DFT results

| Formula | Symmetry | System | Theory | Density of states N(E) averaged over approximately E$_F$ ± 0.4 eV [states/eV per atom] |
|---|---|---|---|---|
| PtSc$_6$Sn$_2$ | P31m, #157 | gallium substituting for tin, 1 out of 12 | r²SCAN+SOC | 1.119 |